BaYMg₂Au₄ (No. 166) by r²SCAN → ε″ (interband, 3 eV) 6.1, ε″ (interband, 5 eV) 5.1
YCuIn₄ (No. 63) by r²SCAN → perceptual lightness L* 86, CIE 1976 a* coordinate 0.00, CIE b* 0.00, CIELAB chroma 0.00
Ca₂RuIrO₆ (No. 12) by r²SCAN → modulus of elasticity in shear 86.9 GPa, Young's modulus E 224 GPa, Poisson ratio 0.29, ρ_calc 6.94 g/cc, bulk modulus B 174 GPa, A_U 0.62
La₄PtSi₃ (No. 25) by r²SCAN → calculated electronic band gap 0.00 eV
FeHCl4 (P21/m) by r2SCAN+U+rVV10 → density of states effective mass for electrons 20 m0, effective density of states in the conduction band at room temperature 2.3e+21 per cm³, energy offset of the next same-spin conduction band 0.00 eV, effective hole mass 8.8 m0, m_dh* 9.9 m0, N_v at room temperature 7.8e+20 per cm³
Sr₃Ga₂Sn₃ (No. 63) by r²SCAN → ΔE_f -0.59 eV/atom
BaZnSe₂ (No. 84) by r2SCAN+rVV10 shifted to the HSE06 gap → refractive index at 589 nm (E ⊥ c) 2.24, c-axis refractive index at 589 nm 2.26
WRh₂Ir (No. 40) by r²SCAN → ΔE_f -0.32 eV/atom